Crystal; Symmetry; System; experiment; Functional; Remark; Result
Ru-Rh-Ag compound Ru2RhAg; Pmmm; -; -; optB88-vdW; -; "density of states within about 0.2 eV of the Fermi level 1.327 states/eV per atom; mean Fermi velocity 3.150 10⁵ m/s"
Ca3Tl3SeS2Cl3; Cm; uniaxially strained by -2% along [100]; -; r2SCAN+rVV10; -; lowest optical phonon at the zone centre (negative if imaginary) 41.82 cm⁻¹
cesium magnesium antimonide (CsMgSb); P4/nmm; -; -; LDA (VWN); -; hole mass (harmonic mean over directions) 0.511 m_e
B1 sodium bromide; -; at 6 GPa; NaBr (NaCl structure, Fm-3m) at ambient pressure: band gap = 7.5 eV (approximate value); GW (G0W0@PBEsol); -; calculated band gap 7.30 eV
sodium gold iodide (Na3AuI2); I4/mmm; -; -; r2SCAN+D3(BJ); -; energy of formation -1.13 eV per atom
potassium sulfide (KS8); I-4m2; -; -; DFT (PBEsol); -; energy of formation -0.14 eV per atom
CdCuTeF; P4/nmm; -; -; PET-MAD-S 1.6 (machine-learned potential); without LO-TO splitting; top optical phonon 325 cm⁻¹
Mg-Ti compound MgTi5; P-6m2; -; -; MS-PBEl; -; density of states within about 0.2 eV of the Fermi level 0.928 states/eV per atom
hafnium tantalum carbide (Hf3TaC4); P4/mmm; -; -; DFT (PBEsol); -; bulk modulus 272 GPa
Ba-Cu-Au compound Ba2CuAu; P63/mmc; -; -; DFT (PBEsol); -; volume 36.0 Å³ per atom
AlVO4; C2/m; -; -; HSE06 hybrid DFT; -; calculated band gap 4.08 eV
potassium magnesium cadmium antimonide (KMg2Cd2Sb3); R-3m; -; -; PET-OMat-S (machine-learned potential); without LO-TO splitting; top optical phonon 267 cm⁻¹
ordered Hg0.25Zn0.75S0.5Se0.5; Pm; -; -; DFT-LDA; -; calculated smallest direct gap 0.608 eV
V2GeO; R3m; -; -; RPA@r2SCAN; -; energy of formation -0.98 eV per atom
polonium(IV) oxide; Fm-3m; biaxial ε∥ = +1%, (001) plane; -; HSE06 hybrid DFT; without LO-TO splitting; top optical phonon 480 cm⁻¹
Sc-Rh-Au compound ScRhAu2; P4/mmm; -; -; DFT-LDA; -; volume 15.8 Å³ per atom